monoclinic MnLi<sub>2</sub>O<sub>3</sub>
functional: r2SCAN
G: 91 GPa
Young modulus: 220 GPa

Zn12Ge5O21(SO3) (P1)
functional: r2SCANh
calculated minimum direct energy gap: 2.84 eV
calculated band gap including spin-orbit coupling: 2.78 eV
mass per unit volume: 4.77 g/cm³
ΔE vs. competing phases: 69 meV per atom

Cu<sub>3</sub>Pt<sub>4</sub>Ge (P4/mmm)
functional: r2SCAN
cell volume per atom: 14 Å³ per atom

CdK<sub>2</sub>SiS<sub>4</sub> (C2)
functional: r2SCAN+rVV10
mass per unit volume: 2.82 g/cm³
ΔE vs. competing phases: 29 meV per atom
cohesive energy E<sub>c</sub>: 3.68 eV/atom

TaCu<sub>3</sub>Te<sub>2</sub>Se<sub>2</sub> (Cmm2)
functional: HSE06+D3
calculated band-gap energy: 1.8 eV

MgLi<sub>2</sub> (C2/m)
functional: r2SCAN+rVV10
cell volume per atom: 20 Å³ per atom

SnPt<sub>5</sub>Si(112) surface (P4/mmm)
functional: r2SCAN
remark: on (112), O next to Si, H to Pt
E<sub>a</sub>(H<sub>2</sub>O* dissociation, r2SCAN): 0.50 eV
r2SCAN activation energy for H<sub>2</sub>O dissociation from the gas phase: 0.12 eV
dissociative chemisorption energy of H<sub>2</sub>O with fragments on neighbouring sites at the r²SCAN level: -0.79 eV
E<sub>TS</sub> for H<sub>2</sub>O dissociation in r2SCAN: 0.123 eV

Bi<sub>2</sub>Ca<sub>4</sub>O<sub>9</sub> (P-3c1)
functional: HSE06
magnetization M: 0.0 μB per atom